First-principles data

1. Cs2LiSbBr6 (space group Amm2): LDA me* 0.14 m₀
2. ordered AlP0.4As0.6 (space group R3m), biaxial ε∥ = +0.5%, (0001) plane: r2SCAN me* 0.33 m₀
3. Sc2MgHfO6 (space group R-3), at a pressure of 3 GPa: PBEsol (remark: doubtful) me* 1.38 m₀
4. CdInGaSe4 (space group I-4), biaxial ε∥ = -3%, (110) plane: PBE me* 0.12 m₀
5. VAsO5 (space group P-1): PBE+D3(BJ) (remark: doubtful) me* 6.15 m₀
6. KInSe2 (space group I-42d), biaxial ε∥ = +2%, (001) plane: PBE me* 0.27 m₀
7. Li2TaNbO6 (space group R3), biaxial ε∥ = -2.25%, (11-20) plane: PBEsol me* 0.98 m₀
8. LaHO2 (space group P21/m): r2SCAN me* 0.56 m₀
9. GaHfN2F (space group P-6m2): PBE me* 0.21 m₀
10. tetragonal ZrO2, in the unit cell of SnO2: PBE me* 0.91 m₀
11. ZrSn2SiO8 (space group P3m1), in the unit cell of TiSn2SiO8: PW91 me* 0.73 m₀
12. Na3Li3CdBr8 (space group C2/m), biaxial ε∥ = -0.75%, (100) plane: PW91 me* 0.39 m₀